Simulation summary

At the DFT (PBE) level, a neutral silicon self-interstitial (Si_i) in 6R-calcium disilicide [R-3m] (24 atoms per supercell) shows a near-Fermi-level density of states (DOS, window half-width ≈ 0.4 eV) of 0.249 states/eV per atom.
At the DFT (PBEsol) level, YSc3In2P3N3 [C2/m] shows a crystallographic density D_x of 4.714 g cm⁻³, a mean nearest-neighbor separation of 2.197 Å, a cell parameter a of 11.49 Å, a length of lattice vector b of 5.111 Å, a c-axis length of 7.203 Å and a conventional unit cell angle β of 101.5 degrees.